Calculated properties

RPBE at r²SCAN's lattice gives S on C's site next to interstitial O in 4H-SiC (P63mc) (4H polytype, charge 0, Cs symmetry) (remark: the structure may be metastable in r2SCAN) an average distance between the defect O atom and 3 neighboring Si atoms of 1.757 angstrom.